Calculated properties

elemental silicon, substitutional Be atom, charge -1, spin 1/2, about C3v symmetry, nucleus: Si with 4 Si at 2.36 to 2.38 Å, 5.77 Å from the atom with the most spin, mean of 3 alike by DFT-HSE06 (remark: probably depends on the cell's size; the isotropic part lacks core polarization) → ²⁹Si principal hyperfine coupling constant (smallest in magnitude) -6.97 MHz, intermediate-magnitude principal value of the ²⁹Si hyperfine tensor -7.29 MHz, largest-magnitude principal value of the ²⁹Si hyperfine tensor -22.2 MHz